Computed values

According to r2SCAN, an In atom (bonded to 5 O; 3.24 Å from the defect) at interstitial H (charge -1; as H on metal; nearest metals Zn at 1.8 Å, In at 1.9 Å, Zn at 2.7 Å, Ga at 2.7 Å and In at 2.8 Å) in amorphous InGaZnO4 with a low mass density of 5.24 g cm⁻³ (remark: such values missed their lab check, which had only other elements; a learned potential made the glass; usually not the lowest form at this charge; includes a lasting rearrangement of the glass) has a ¹¹⁵In quadrupole coupling C_Q (eQV_zz/h) of 223 MHz and a quadrupolar asymmetry parameter ηQ of 0.51.